{"formula": "Ru(Me-amd)(CO)2 adsorbed on Ru(0001)", "case": "Me-amd: N,N'-dimethylacetamidinate", "xc": "rev-vdW-DF2", "nearest-neighbor distance from adsorbate Ru to surface Ru [Å]": 2.52, "minimum adsorbate–surface N–Ru distance [Å]": 2.08, "minimum adsorbate–surface C–Ru distance [Å]": 2.04, "longest Ru–N bond in the adsorbed species [Å]": 2.12, "longest C–N bond in the adsorbed species [Å]": 1.48, "intra-adsorbate C–C bond length [Å]": 1.51}